With r2SCAN meta-GGA, we obtain for Cl on N's site in BN in F-43m (neutral) a distance of the chlorine atom from its nominal lattice position of 0.02 Å.